Calculated properties

r2SCAN with HSE06 band edges gives the point defect Ce_{In} in InGaN2 (I-42d) (remark: further charges may be stable) a transition level below conduction band (+1/0) of 0.17 eV.
r2SCAN with HSE06 band edges predicts that the point defect Gd_{Cu} in Cu2AlBS4 (I-4) (Wyckoff 2c, x = 0, y = 0.5, z = 0.25) (remark: 4f levels left out) has a transition level below conduction band (-1/-2) of 0.09 eV.
DD-RSH-CAM predicts that the point defect H_{i} in PbSb2O6-type CaSb2O6 (remark: further charges may be stable) has a transition level below conduction band (0/-1) of 0.29 eV.
DD-RSH-CAM predicts that the point defect W_{Ta} in trirutile-type MgTa2O6 has a transition level below conduction band (-2/-3) of 0.33 eV.